{"compound": "AsGaInN", "space_group": "Pmn2_1", "method": "DFT-r2SCAN", "remark": "without LO-TO splitting", "top zone-centre optical mode [cm⁻¹]": 575}
{"compound": "AuNiZr2", "space_group": "P4mm", "method": "DFT-r2SCAN", "ρ(300 K) [μΩ cm]": 21.6}
{"compound": "Ag2BeS4Ti", "space_group": "I-42m", "system": "-3% axial strain in the [100] direction", "method": "TPSSh", "calculated energy gap [eV]": 1.66}
{"compound": "AuCu2Ni", "space_group": "R3m", "method": "AM05", "remark": "doubtful", "magnetization M [Bohr magnetons per atom]": 0.08}
{"compound": "Al2AsP", "space_group": "P3m1", "system": "+2.4% (0001) biaxial strain", "method": "DFT-r2SCAN", "calculated lowest direct band-gap energy E_dir [eV]": 2.073}
{"compound": "MgPdO3", "space_group": "R-3", "method": "DFT-r2SCAN", "electron band mass [m₀]": 1.90}
{"compound": "Pd5SnY", "space_group": "P4/mmm", "method": "DFT-r2SCAN", "density ρ [g/cm³]": 9.760, "average nearest-neighbor distance [Å]": 2.724, "a-axis length [Å]": 4.099, "unit-cell edge length c [Å]": 7.490, "average of the 8 shortest interatomic distances from the Sn site [Å]": 2.654}
{"compound": "ilmenite cadmium metastannate", "system": "+2.4% biaxial strain in (10-10), no Poisson relaxation", "method": "DFT-PBEsol", "strain energy per atom [meV atom⁻¹]": 13.61, "⟨σ∥⟩ (tension positive) [GPa]": 6.617}
{"compound": "CdSnZn2Te4", "space_group": "I-4", "system": "-0.75% uniaxial strain along [001]", "method": "DFT-HSE06", "remark": "without LO-TO splitting", "top zone-centre optical mode [cm⁻¹]": 168}
{"compound": "GeSiZr4", "space_group": "I422", "method": "BLYP", "electronic density of states near the Fermi level (within about 0.4 eV) [states/eV per atom]": 0.613}
{"compound": "CaPPd", "space_group": "P6_3/mmc", "method": "DFT-r2SCAN", "formation enthalpy [eV per atom]": -1.13}
{"compound": "HfSTe", "space_group": "P3m1", "method": "r2SCAN+D3(BJ)", "formation enthalpy [eV per atom]": -1.42}